DFT results

Crystal; Case; Functional; Remark; ¹⁷O QCC (C_Q) [MHz]
InGaZnO₄ (amorphous, low density, 5.24 g/cm³); "O atom (bonded to 1 In, 1 Ga and 1 Zn; 3.73 Å from the defect) at an O vacancy holding one H (charge +1; as H on metal; the missing O was bonded to 2 Ga and 1 Zn; nearest metals Ga at 1.9 Å, Zn at 2.7 Å, Ga at 3.1 Å, Zn at 3.2 Å and Ga at 3.3 Å)"; HSE06 on r2SCAN geometries; "such values missed their lab check; a learned potential made the glass"; 5.42